Calculated properties

monoclinic hafnia, Ca(Hf)–Cu(i) center, charge 0, spin 1/2, about C1 symmetry, nucleus: Hf with 7 O at 2.05 to 2.22 Å and 1 Cu at 2.58 Å, 2.58 Å from the atom with the most spin
functional: HSE06
site spin magnetisation (Voronoi-cell integration): -0.005 electrons
N_d↑ − N_d↓ in the atom's PAW sphere: -0.004 electrons

4H-silicon carbide, Ir(Si) defect, 4H polytype, charge 0, spin 1/2, on the hexagonal site of Si, about Cs symmetry, nucleus: C with 3 Si at 1.86 to 1.90 Å and 1 Ir at 1.99 Å, 1.99 Å from the atom with the most spin, mean of 2 alike
functional: r2SCAN on HSE06 geometries
site spin magnetisation (Voronoi-cell integration): 0.053 electrons